Simulation summary

At the r²SCAN level, Ba₃Pt₂Ag₂Zn₄ (P-3m1, trigonal) shows a Pt–Zn nearest-neighbor distance of 2.59 Å, an Ag–Zn nearest-neighbor distance of 2.60 Å, a Ba–Zn nearest-neighbor distance of 3.42 Å and a Ba–Pt nearest-neighbor distance of 3.43 Å.
According to r²SCAN, CuZnRhO4 (Imma) has a Zn–O nearest-neighbor distance of 1.96 Å, a Cu–O nearest-neighbor distance of 2.01 Å and a Rh–O nearest-neighbor distance of 2.02 Å.
According to r²SCAN, CaYAgSe₂S (Cmcm, orthorhombic) has an Ag–S nearest-neighbor distance of 2.54 Å, an Ag–Se nearest-neighbor distance of 2.59 Å, a Ca–S nearest-neighbor distance of 2.87 Å and an Y–S nearest-neighbor distance of 2.88 Å.
According to r2SCAN+U, ScW4O12 (C2/m) has a W–O nearest-neighbor distance of 1.90 Å and a Sc–O nearest-neighbor distance of 2.15 Å.
At the r²SCAN level, Ca₂NiIr₃Sn₄ (P-4m2, tetragonal) shows an Ir–Sn nearest-neighbor distance of 2.60 Å, a Ni–Sn nearest-neighbor distance of 2.60 Å and a Ca–Sn nearest-neighbor distance of 3.37 Å.
At the r²SCAN level, PuMg₂CrH₈ (P-3m1, trigonal) shows a Cr–H nearest-neighbor distance of 1.67 Å, a Mg–H nearest-neighbor distance of 1.95 Å and a Pu–H nearest-neighbor distance of 2.40 Å.
At the r²SCAN level, Ag₃Au₄Ga (Immm, orthorhombic) shows an Au–Ga nearest-neighbor distance of 2.61 Å, an Ag–Ga nearest-neighbor distance of 2.82 Å, a dNN(Ag–Ag) of 2.86 Å and an Ag–Au nearest-neighbor distance of 2.86 Å.
At the r2SCAN+U level, Cs2CrIF6 (I4/mmm) shows a Cr–F nearest-neighbor distance of 1.89 Å, an I–F nearest-neighbor distance of 2.11 Å and a Cs–F nearest-neighbor distance of 3.33 Å.
According to r²SCAN, CaNbSbO₆ (P-31c, trigonal) has a Sb–O nearest-neighbor distance of 1.99 Å, a Nb–O nearest-neighbor distance of 2.00 Å and a Ca–O nearest-neighbor distance of 2.41 Å.
According to r²SCAN, FrOCN (Ima2, orthorhombic) has a C–N nearest-neighbor distance of 1.19 Å, a C–O nearest-neighbor distance of 1.22 Å and a Fr–O nearest-neighbor distance of 3.31 Å.
According to r²SCAN, SrIrAl₂ (Cmcm, orthorhombic) has an Ir–Al nearest-neighbor distance of 2.53 Å and a Sr–Ir nearest-neighbor distance of 3.09 Å.
According to r2SCAN+U, BaFe₄Sb₂O₁₂ (I4/m, tetragonal) has a Fe–O nearest-neighbor distance of 1.95 Å, a Sb–O nearest-neighbor distance of 1.95 Å and a Ba–O nearest-neighbor distance of 2.78 Å.
At the r²SCAN level, YIr₆Si₄ (P-6m2, hexagonal) shows an Ir–Si nearest-neighbor distance of 2.39 Å and an Y–Si nearest-neighbor distance of 3.05 Å.
According to r²SCAN, Ca₃PaNp₂N₆ (C2/m, monoclinic) has a Pa–N nearest-neighbor distance of 2.34 Å, a Np–N nearest-neighbor distance of 2.42 Å and a Ca–N nearest-neighbor distance of 2.57 Å.
According to r2SCAN+rVV10, NaPbMgCl₆ (P-31c, trigonal) has a Mg–Cl nearest-neighbor distance of 2.50 Å, a Pb–Cl nearest-neighbor distance of 2.71 Å and a Na–Cl nearest-neighbor distance of 2.80 Å.
According to r²SCAN, ScZr₂Ni₃Al₃ (Amm2, orthorhombic) has a Ni–Al nearest-neighbor distance of 2.43 Å, a Zr–Ni nearest-neighbor distance of 2.69 Å and a Sc–Ni nearest-neighbor distance of 2.72 Å.
According to r²SCAN, Gd₂USe₅ (Pnma, orthorhombic) has a U–Se nearest-neighbor distance of 2.78 Å and a Gd–Se nearest-neighbor distance of 2.95 Å.
At the r²SCAN level, MnPt₂ (I4₁/amd, tetragonal) shows a Mn–Pt nearest-neighbor distance of 2.71 Å and a dNN(Pt–Pt) of 2.72 Å.
According to r²SCAN, NbFe3 (Fm-3m) has a dNN(Fe–Fe) of 2.57 Å and a Nb–Fe nearest-neighbor distance of 2.57 Å.
At the r²SCAN level, AuRhS2 (R-3m) shows an Au–S nearest-neighbor distance of 2.30 Å and a Rh–S nearest-neighbor distance of 2.37 Å.
According to r2SCAN+rVV10, AcPuTe₂ (R-3m, rhombohedral) has a Pu–Te nearest-neighbor distance of 3.18 Å and an Ac–Te nearest-neighbor distance of 3.33 Å.
At the r²SCAN level, La₆RuIr₂Pd (R3, rhombohedral) shows a La–Ru nearest-neighbor distance of 2.82 Å, a La–Ir nearest-neighbor distance of 2.91 Å and a La–Pd nearest-neighbor distance of 2.98 Å.
According to r²SCAN, La₂PtCu₄Ga₃ (P-4m2, tetragonal) has a Cu–Ga nearest-neighbor distance of 2.45 Å, a Pt–Cu nearest-neighbor distance of 2.54 Å and a La–Cu nearest-neighbor distance of 3.21 Å.
At the r2SCAN+rVV10 level, Ba₂SrPd₄Sb₃ (P-4m2, tetragonal) shows a Pd–Sb nearest-neighbor distance of 2.64 Å, a Sr–Pd nearest-neighbor distance of 2.89 Å and a Ba–Pd nearest-neighbor distance of 3.49 Å.
At the r²SCAN level, Ba3Tm2O5F2 (I4/mmm) shows a Tm–O nearest-neighbor distance of 2.11 Å, a Tm–F nearest-neighbor distance of 2.42 Å and a Ba–O nearest-neighbor distance of 2.68 Å.
At the r²SCAN level, V₃Cu (Cmmm, orthorhombic) shows a dNN(Cu–Cu) of 2.48 Å and a dNN(V–V) of 2.48 Å.
According to r²SCAN, TaRh₆In₅ (Cmmm, orthorhombic) has a Ta–Rh nearest-neighbor distance of 2.71 Å and a Rh–In nearest-neighbor distance of 2.72 Å.
According to r²SCAN, Ca₃MgSi₂O₈ (tricalcium magnesium disilicate) (C2/c, monoclinic) has a Si–O nearest-neighbor distance of 1.60 Å, a Mg–O nearest-neighbor distance of 2.03 Å and a Ca–O nearest-neighbor distance of 2.23 Å.
According to r2SCAN+rVV10, NaBrCl₃ (P1, triclinic) has a dNN(Cl–Cl) of 2.08 Å, a Br–Cl nearest-neighbor distance of 2.22 Å and a Na–Cl nearest-neighbor distance of 2.72 Å.
According to r²SCAN, Remeika phase Y₃Co₄Ge₁₃ has a Co–Ge nearest-neighbor distance of 2.38 Å, a dNN(Ge–Ge) of 2.67 Å and an Y–Ge nearest-neighbor distance of 3.06 Å.
According to r²SCAN, TiIrPdAl (I-4m2) has an Ir–Al nearest-neighbor distance of 2.69 Å, a Ti–Ir nearest-neighbor distance of 2.69 Å and a Ti–Pd nearest-neighbor distance of 2.69 Å.
According to r²SCAN, Ca2Zn6Ge3 (P-62m) has a Zn–Ge nearest-neighbor distance of 2.48 Å, a dNN(Zn–Zn) of 2.48 Å and a Ca–Ge nearest-neighbor distance of 3.16 Å.